N12 predicts that a nickel atom occupying a gallium lattice site (Ni_{Ga}) (site 1 of 2) in Mg3Ga2Si3N8 in P-4 (1/4 substitution) (remark: doubtful: it includes the strain energy of another functional's geometry) has a substitution energy E_sub of 3.56 eV.
r2SCAN-L gives a chlorine atom occupying a fluorine lattice site (Cl_{F}) in elpasolite-type K2LiFeF6 (1/24 substitution) (remark: doubtful: it includes the strain energy of another functional's geometry) a substitution energy E_sub of 2.59 eV.
PBEsol gives Ti substituting for Hf in Hf4ZrN4 in I4/m (1 in 16) a substitution energy E_sub of 0.07 eV.
rVV10 gives a bismuth atom occupying a sulfur lattice site (Bi_{S}) (site 5 of 7) in Ta2W2S7Te in P3m1 (1/21 substitution) a substitution energy E_sub of 2.34 eV.
r2SCAN predicts that a silicon atom occupying a germanium lattice site (Si_{Ge}) in CaYAuGe in F-43m (1/8 substitution) has a substitution energy E_sub of 0.48 eV.
rMS-RPBEl gives a palladium atom occupying a nickel lattice site (Pd_{Ni}) in La4Pt3Ni in Pmm2 (1/4 substitution) (remark: doubtful: it includes the strain energy of another functional's geometry) a substitution energy E_sub of -1.10 eV.
PBEsol gives Al substituting for Zn in Mg3Y3AgCuZn in P3 (1 in 6) a substitution energy E_sub of -0.13 eV.
MACE-MPA-0 (machine-learned potential) gives a sodium atom occupying a chromium lattice site (Na_{Cr}) in TaCr2 in Fd-3m (1/16 substitution) a substitution energy E_sub of 4.66 eV.
r2SCAN predicts that Sb substituting for Fe (next to 8 Fe) in Fe3Al in Fm-3m (1 in 24) (remark: doubtful) has a substitution energy E_sub of 1.85 eV.
PBEsol predicts that a lead atom occupying an aluminum lattice site (Pb_{Al}) in beta1-Cu3Al (1/8 substitution) has a substitution energy E_sub of 2.16 eV.
HSE06 gives Ge substituting for Si in Ca2Pd6Si in R-3m (1 in 4) a substitution energy E_sub of 0.78 eV.
HSE06 gives a hafnium atom occupying an yttrium lattice site (Hf_{Y}) in Y2CoIn8 in Cmmm (1/6 substitution) a substitution energy E_sub of 1.56 eV.
PET-OMAD-S (machine-learned potential) predicts that S substituting for C (site 1 of 4) in Hf5ZrC4N2 in P3m1 (1 in 16) has a substitution energy E_sub of 0.71 eV.
PET-OMat-S (machine-learned potential) gives Ni substituting for Ag (site 2 of 3) in Ag3Cu5 in P4mm (1 in 12) a substitution energy E_sub of 0.07 eV.
HSE06 predicts that a silicon atom occupying an oxygen lattice site (Si_{O}) in C-type Sc2O3 (1/24 substitution) has a substitution energy E_sub of 9.65 eV.
r2SCAN predicts that a germanium atom occupying a nitrogen lattice site (Ge_{N}) (5-fold site) in K2BC3N3 in Fdd2 (1/12 substitution) has a substitution energy E_sub of 3.77 eV.